Computed values

crystal; system; functional; remark; isotropic ⁹⁵Mo hyperfine coupling a [MHz]; anisotropic ⁹⁵Mo hyperfine constant b (A∥ = a + 2b) [MHz]
wurtzite AlN; point defect Mo(Al), charge 0, spin 1/2, about Cs symmetry, nucleus: Mo with 5 N at 1.98 to 2.63 Å, part of the defect and with the most spin; DD-PBE0 on HSE06 geometries; "transition-metal guests' couplings missed their lab check; the ground state is unsure; the orbital term is left out, and may be large"; 78.2; 26.6
m-ZrO2; point defect Mo(Zr), charge +1, spin 1/2, about C1 symmetry, nucleus: Mo with 7 O at 1.88 to 2.31 Å, part of the defect and with the most spin; HSE06; "transition-metal guests' couplings missed their lab check; the orbital term is left out, and may be large"; 85.7; -35.1
c-In2O3; (N(O) + Mo(In)) complex, charge +1, spin 1/2, on the In site with 6 O at a mean 2.19 Å, about C1 symmetry, nucleus: Mo with 1 N at 1.76 Å and 5 O at 1.99 to 2.21 Å, part of the defect and with the most spin; HSE06; "transition-metal guests' couplings missed their lab check; the orbital term is left out, and may be large"; 103; 32.4